Calculations on Cu₂AgAu₂Pd₂ [#12] with EAM (force field) (remark: without LO-TO splitting) yield a highest Γ-point phonon frequency of 186 cm-1.